When the recoil ejection of Ga(NH2) from the surface of (10-10) surface of GaN with one NH2 bonded to each surface Ga and one H bonded to each surface N (kick along the outward normal to the group Ga(NH2) as a whole, which has 3 Ga-N bonds to the surface and whose Ga lies 2.47 Å below the highest atom, 0.99 nm² cell at 0 K, one trajectory after a recoil of 12.65 eV) is calculated with r²SCAN molecular dynamics (remark: may be off, as the trajectory didn't conserve energy well), the peak force opposing Ga(NH2) ejection is 5.64 eV/Å, the Ga(NH2) displacement along the outward normal at peak force is 1.03 Å, the Ga(NH2) desorption angle, measured from the normal as it comes clear is 53 deg, the in-plane translational energy of Ga(NH2) on leaving the surface is 0.55 eV, the kinetic energy of the Ga(NH2) group about its centre of mass as it comes free is 0.21 eV and the E_kin of the slab at the instant the ejected Ga(NH2) clears the surface is 2.87 eV.